One impact of a neutral 75 eV Ar atom on initially bare Si(100), with buckled dimers (p(2×2)), after adding 13.5 F per nm² (incident along the normal, aimed at a point 0.1 Å from the highest Si atom, on a line that passes 1.30 Å from F 0.8 Å above the top and 1.50 Å from F 0.6 Å above the top, slab at 0 K) was studied in PBEsol molecular dynamics (remark: not checked against measurements; one trajectory, not a mean), where its largest depth attained by Ar along the inward normal from the uppermost host atom (negative above it) equals -0.79 Å and its greatest recoil energy of any of the slab's atoms equals 44.55 eV.

Within r2SCAN molecular dynamics, one impact of a neutral 35 eV Ar atom on rearranged form of amorphous SiO2 with F (incident along the normal, aimed at a point 0.1 Å from the highest Si atom, on a line that passes 0.89 Å from F 0.8 Å above the top and 0.10 Å from Si 0.4 Å below the top, slab at 0 K) (remark: one trajectory, not a mean; a learned potential made the glass) is found to have a largest depth attained by Ar along the inward normal from the uppermost host atom (negative above it) of -0.81 Å, a nearest approach of the impinging particle to any fluorine atom of 1.59 Å, a nearest approach of the impinging particle to any oxygen atom of 1.87 Å, a nearest approach of the impinging particle to any silicon atom of 1.67 Å, a peak recoil kinetic energy of any single O atom in the slab of 6.69 eV and a peak recoil kinetic energy of any single Si atom in the slab of 3.13 eV.

Within r2SCAN molecular dynamics, one impact of a neutral 25 eV Ar atom on hydroxylated monoclinic HfO2(-111), with 2.3 terminal OH and 2.3 bridging OH per nm², after adding 3.1 HF per nm² (incident along the normal, on a line that passes 0.31 Å from Hf 2.1 Å below the top and 1.68 Å from O 1.6 Å below the top, slab at 0 K) (remark: one trajectory, not a mean) is found to have a largest depth attained by Ar along the inward normal from the uppermost host atom (negative above it) of 0.58 Å, a nearest approach of the impinging particle to any fluorine atom of 2.87 Å, a nearest approach of the impinging particle to any hydrogen atom of 2.80 Å, a nearest approach of the impinging particle to any hafnium atom of 1.58 Å, a nearest approach of the impinging particle to any oxygen atom of 2.07 Å and a peak recoil kinetic energy of any single O atom in the slab of 0.76 eV.